Computed values

| compound | symmetry | system | method | remark | result |
|---|---|---|---|---|---|
| hexagonal GaN | P63mc | brittle cleavage parallel to the (10-10) crystallographic plane, wurtzite-type, cleavage plane between layers spaced 1.84 Å apart, exposing gallium and nitrogen on each face | r²SCAN | - | tensile stress across the cleavage plane when rigidly opened by 0.15 Å 24.3 GPa; tensile stress across the cleavage plane when rigidly opened by 0.3 Å 35.0 GPa; tensile stress across the cleavage plane when rigidly opened by 0.45 Å 37.7 GPa; tensile stress across the cleavage plane when rigidly opened by 0.6 Å 35.9 GPa; tensile stress across the cleavage plane when rigidly opened by 0.8 Å 31.5 GPa; tensile stress across the cleavage plane when rigidly opened by 1.05 Å 24.1 GPa |
| CdTe | F-43m | cleavage on the (110) plane, cut between atomic planes 2.32 Å apart, with Cd and Te outermost on both sides | r²SCAN | - | tensile stress across the cleavage plane when rigidly opened by 1.4 Å 3.83 GPa; tensile stress across the cleavage plane when rigidly opened by 1.9 Å 2.08 GPa; tensile stress across the cleavage plane when rigidly opened by 2.6 Å 0.77 GPa; tensile stress across the cleavage plane when rigidly opened by 3.6 Å 0.20 GPa |
| cubic Cu | Fm-3m | brittle cleavage parallel to the (210) crystallographic plane, cleaved between atomic layers spaced 0.80 Å apart | r²SCAN | - | tensile stress across the cleavage plane when rigidly opened by 1.4 Å 15.1 GPa; tensile stress across the cleavage plane when rigidly opened by 1.9 Å 9.35 GPa; tensile stress across the cleavage plane when rigidly opened by 2.6 Å 4.48 GPa; tensile stress across the cleavage plane when rigidly opened by 3.6 Å 1.34 GPa |
| cubic TiN | Fm-3m | brittle cleavage parallel to the (311) crystallographic plane, fracture surfaces ending in N and Ti layers respectively, originally 0.64 Å apart | r²SCAN | r2SCAN probably overstates the clean faces' magnetism | tensile stress across the cleavage plane when rigidly opened by 0.15 Å 26.3 GPa; tensile stress across the cleavage plane when rigidly opened by 0.3 Å 39.3 GPa; tensile stress across the cleavage plane when rigidly opened by 0.45 Å 44.2 GPa; tensile stress across the cleavage plane when rigidly opened by 0.52 Å 44.7 GPa; tensile stress across the cleavage plane when rigidly opened by 0.6 Å 44.2 GPa; tensile stress across the cleavage plane when rigidly opened by 0.8 Å 40.3 GPa |